Calculations on orthorhombic ReMoO6 (Cmmm) with r2SCAN yield a calculated band gap of 0.0 eV.

With LDA, we obtain for monoclinic FeCr2Se4 (C2/m) (ε_biax = +3% in the (010) plane, all other strains zero) a density of states within about 0.2 eV of the Fermi level of 1.007 states/eV per atom, an energy relative to the unstrained cell of 23.82 meV/atom and a mean in-plane stress, positive in tension of 7.649 GPa.